Compound	Symmetry	System	Method	EA [eV]
trigonal Rb3HCl2	No. 164	(11-20)-oriented surface, d_slab = 9.0 Å	r2SCAN	0.61